Calculated properties

| formula | case | method | remark | result |
|---|---|---|---|---|
| bare Ru(0001) | reaction benzaldehyde → C7H5O* + H* (by C-H scission), 1.01 nm² cell | optB88-vdW//r2SCAN+rVV10 | not checked against measurements | energy change of reaction from isolated reactants to adsorbed products -3.03 eV |
| CH<sub>3</sub>CH(CH<sub>3</sub>)CH(CH<sub>3</sub>)CH<sub>3</sub>(ads) → CH<sub>3</sub>CH(CH<sub>3</sub>)C(CH<sub>3</sub>)CH<sub>3</sub>(ads) + H(ads) on Al-terminated RuAl(100) | - | RPBE//rev-vdW-DF2 | not checked against measurements | reaction energy with each species adsorbed separately 0.65 eV |
| amorphous Y2Si2O7 | reaction Y-O + H2O → Y-OH + H-O of one molecule with one Y-O bond, at one 2.37 Å bond picked as typical, with the attacked Y bonded to 7 O, and the leaving O to 1 Si and 2 Y at angles of 87° and 129° to the bond | r2SCAN on r2SCAN+rVV10 geometries | the same calculation in r2SCAN+rVV10 missed its lab check on reaction energies; a learned potential made the glass; other bonds change too; the search is unsure in glasses with a metal; the attacked bond doesn't fully break | Δ<sub>r</sub>E relative to the infinitely separated molecule and glass, negative if exoergic 0.17 eV |
| bare TiN(100) | reaction pyridine → C5H4N* + H* (by C-H scission, with the H going to the surface's N), 1.16 nm² cell | r2SCAN+rVV10 | not checked against measurements; its electronic state is in doubt | energy change of reaction from isolated reactants to adsorbed products -0.17 eV |
| clean W(110) | reaction MoOCl4 → MoOCl3* + Cl* at a full inhibitor layer of acetic acid (bound by AcOH → C2H3O2* + ½ H2; 7.4 per nm²), 1.48 nm² surface unit cell | optB88-vdW//r2SCAN+rVV10 | not checked against measurements; the inhibitors move aside, over an unknown barrier | energy change of reaction from isolated reactants to adsorbed products -0.92 eV |
| α-phase Al<sub>2</sub>O<sub>3</sub>(0001) surface after hydroxylation, with an areal density of bridging OH of 15.3 nm⁻² | reaction O-H* + (O)2AlCl* → (O)3Al* + HCl (later ligand exchange; following O-H* + AlCl3 → O-AlCl2* + HCl and then O-H* + O-AlCl2* → (O)2AlCl* + HCl; the grafted Al is bonded to two O and one OH of the surface), surface cell area 1.37 nm² | r2SCAN+rVV10 | not checked against measurements | energy of reaction to the separated products 2.16 eV |
| CH* dissociation to C* and H* on CoSi<sub>2</sub>(111) terminated by Si | - | rev-vdW-DF2 | not checked against measurements; the surface itself rearranges | reaction energy with each species adsorbed separately 0.58 eV |
| (101)-oriented alpha-cristobalite SiO<sub>2</sub> with a silanol number of 4.9 OH/nm2 (all single silanols) | reaction O-SiH2I* + H → O-SiHI* + H2 (hydrogen abstraction by a radical; following O-H* + SiH2I2 → O-SiH2I* + HI; the grafted Si is bonded to one O of the surface), 1.63 nm² surface cell | HSE06-D3(BJ)//r2SCAN+rVV10 | not checked against measurements | E<sub>rxn</sub> (non-interacting reactants to non-interacting products) -0.65 eV; ΔE (separated reactants → adsorbed products, before desorption) -0.76 eV; desorption energy of the gaseous byproduct 0.11 eV |